| Crystal | Space group | Theory | Result |
|---|---|---|---|
| lithium magnesium silicide Li12Mg3Si4 | I-43d | DFT-r2SCAN | mean Bader basin volume (Li) 3.9 Å³; mean Bader basin volume (Mg) 9.0 Å³; mean Bader basin volume (Si) 57.6 Å³ |
| Sc4Co2PdZn | R-3m | DFT-r2SCAN | net moment 0.00 μB per atom |
| intermetallic NiPd5Zn6 | Cmmm | DFT-r2SCAN | shear modulus 57.9 GPa; Young's modulus 155 GPa; Poisson ratio 0.34; density 10 g/cm³; hydrostatic bulk modulus 162 GPa; universal anisotropy index 1.6 |
| CdI2-type magnesium iodide | P-3m1 | r2SCAN+rVV10 | bulk modulus 18 GPa |
| francium strontium tantalum oxide FrSr2Ta3O10 | P4/mmm | DFT-r2SCAN | energy of formation -3.18 eV per atom |
| intermetallic Ta6NbCo6 | R-3m | DFT-r2SCAN | quadrupole coupling size (Co) 18.3 MHz; highest NQR line (Co) 3.84 MHz |
| LaRhAuGa2 | P4/nmm | DFT-r2SCAN | theoretical band gap 0.00 eV |
| barium strontium silver oxide Ba2SrAg3O6 | P4/mmm | DFT-r2SCAN | plasma frequency 2.68 eV; rms Fermi velocity 3.25 ×10⁵ m/s; resistivity times mean free path 34.6 ×10⁻¹⁶ Ω m²; lowest plasma frequency 0.57 eV; highest plasma frequency 3.26 eV; resistivity times mean free path along best axis 23.5 ×10⁻¹⁶ Ω m² |
| intermetallic YMgAl4 | Immm | DFT-r2SCAN | bulk modulus 68 GPa |
| Y3Te2S | P-3m1 | r2SCAN+rVV10 | reflectance (450 nm) 18 %; reflectance (550 nm) 29 %; reflectance (633 nm) 47 %; reflectance (650 nm) 50 % |
| intermetallic Hf2Zn2Al | Cmmm | DFT-r2SCAN | permittivity at 633 nm (ε1) -1.2; permittivity at 633 nm (ε2) 19 |
| BiRhTeO6 | P-31c | DFT-r2SCAN | electron density of states mass 1.9 m_e; effective density of conduction states at 300 K 6.6e+19 per cm³; distance to the next conduction band 0.69 eV; hole mass 2.0 m_e; hole density of states mass 3.3 m_e; effective density of valence states at 300 K 1.5e+20 per cm³ |
| GdNiSn | Pnma | DFT-r2SCAN | resistivity times mean free path along worst axis 36.2 ×10⁻¹⁶ Ω m² |
| intermetallic Fe14ZnAl | P4/mmm | DFT-r2SCAN | states at the Fermi level per eV per atom of its element (Fe 3d) 0.56; states at the Fermi level per eV per atom of its element (Zn 3d) 0.019; states at the Fermi level per eV per atom of its element (Al 3p) 0.23 |
| strontium lanthanum germanide SrLaGe | Pnma | DFT-r2SCAN | energy of formation -0.64 eV per atom |
| manganese nickel germanide MnNi9Ge2 | P4/mmm | DFT-r2SCAN | reflectance (450 nm) 58 %; reflectance (550 nm) 64 %; reflectance (633 nm) 66 %; reflectance (650 nm) 67 % |